| Compound | Space group | System | Method | Cell volume per atom [Å³ per atom] |
|---|---|---|---|---|
| LiMgCu12Al2 | Imm2 | - | r2SCAN | 12 |
| TlNiAlF6 | P312 | - | optB88-vdW | 15 |
| YAg4Ga | Cmmm | - | rMS-RPBEl | 20 |
| AuBe5-type UNi5 | - | +2% (001) biaxial strain | B3LYP+SOC | 13 |